DFT results

Crystal  Symmetry  Case  Method  Remark  Surface energy γ [J m⁻²]  expt.
tetragonal RuCePO(100) surface  P4/nmm, no. 129  4.0 Å slab  PBEsol  -  1.63  -
AuCuSn2  P-3m1  (10-10) surface, 11.0 Å film  PBE+D3  doubtful: it includes the strain energy of another functional's geometry  1.03  -
HfO2  P42/nmc  (100) surface, 10.7 Å film  r2SCAN  doubtful: it includes the strain energy of another functional's geometry  1.34  -
LaYO3  P21/m  (010) surface, 5.6 Å film  WC  doubtful: it includes the strain energy of another functional's geometry  1.39  -
tetragonal MnFe2(001) surface  I4/mmm, no. 139  10.6 Å slab  r2SCAN  doubtful: it includes the strain energy of another functional's geometry  1.94  -
AgAsO2  C2  (001) surface, 12.6 Å film  r2SCAN  doubtful: it includes the strain energy of another functional's geometry  0.36  -
orthorhombic ditantalum pentoxide (Ta2O5)  Cmmm, no. 65  (010) slab, 19.7 Å slab  PBE  -  0.61  -
CsCl-type InRh(110) surface  -  9.0 Å slab  WC  doubtful: it includes the strain energy of another functional's geometry  1.27  -
orthorhombic ordered W0.5Mo0.5(100) surface  Cmmm, no. 65  11.0 Å slab  SevenNet-0 (machine-learned potential)  -  4.25  -
HgAg3  Pm-3m  (111) surface, 7.1 Å film  LDA  -  0.94  -
w-aluminium nitride(10-10) surface  -  8.1 Å slab  PBE  -  2.09  -
orthorhombic Cu2AgPt(110) surface  Pmm2, no. 25  8.8 Å slab  WC  doubtful: it includes the strain energy of another functional's geometry  1.62  -
alpha-PbO2-type tin(IV) oxide(001) surface  Pbcn, no. 60  10.6 Å slab  LDA  -  1.85  -
cubic columbium (Nb)  Im-3m, no. 229  (111) slab, 4.8 Å slab  PBE  -  2.39  Nb (Im-3m): mean surface energy = 2.1 J/m² (high temperature, printed temperature unit doubtful)
orthorhombic TiHf2N3(010) surface  Immm, no. 71  6.7 Å slab  r2SCAN+rVV10  doubtful: it includes the strain energy of another functional's geometry  1.93  -
reidite (zirconium(IV) silicate)  -  (001) slab, 5.2 Å slab  PET-OMAD-S (machine-learned potential)  -  1.03  -
monoclinic aluminium orthophosphate (AlPO4)  P21, no. 4  (001) slab, 4.5 Å slab  MACE-MPA-0 (machine-learned potential)  -  0.46  -
orthorhombic AlGaInAs3(010) surface  Imm2, no. 44  8.3 Å slab  r2SCAN+D3(BJ)  -  0.83  -
SrNi2As2  I4/mmm  (101) surface, 7.7 Å film  PBE  -  0.67  -
orthorhombic NiPtGeSi(100) surface  Pmn21, no. 31  10.7 Å slab  PET-OMat-S (machine-learned potential)  -  1.33  -
monoclinic Sn4Pb2Se3Te3(110) surface  P2/m, no. 10  11.3 Å slab  r2SCAN  doubtful: it includes the strain energy of another functional's geometry  0.30  -
PtPdGeSi  Pmc21  (010) surface, 6.1 Å film  PET-MAD-S 1.6 (machine-learned potential)  -  1.60  -
β-NaFeO2-type zinc germanium dinitride(100) surface  -  11.0 Å slab  PBE+D3(BJ)  doubtful: it includes the strain energy of another functional's geometry  1.90  -
tetragonal ordered AlP0.8As0.2(100) surface  I-4, no. 82  13.2 Å slab  PBE  -  1.46  -
Li2RhPtGa4  R-3m  (10-10) surface, 6.3 Å film  PBE  -  1.01  -
orthorhombic NiPt2Fe(110) surface  Pmmm, no. 47  4.3 Å slab  EAM (force field)  doubtful  2.39  -
fcc indium metal(111) surface  -  8.3 Å slab  PET-OMAD-S (machine-learned potential)  -  0.38  In (I4/mmm): mean surface energy = 0.63 J/m² (generally measured just below the melting point)
TaMoN  P4/nmm  (100) surface, 4.6 Å film  vdW-DF2  -  2.82  -
SnSi3C4  P3m1  (11-20) surface, 4.8 Å film  LDA  doubtful: it includes the strain energy of another functional's geometry  2.61  -
SiC  P63/mmc  (10-10) surface, 7.4 Å film  PBEsol  -  3.24  SiC (hexagonal, P63mc): mean surface energy = 3 J/m²
PtSeTe  P-3m1  (11-20) surface, 7.8 Å film  PET-OMAD-S (machine-learned potential)  -  0.93  -
griceite (lithium fluoride)  -  (110) slab, 12.9 Å slab  PBE+D3(BJ)  doubtful: it includes the strain energy of another functional's geometry  1.13  LiF (Fm-3m): surface energy = 0.34 J/m² (single crystal)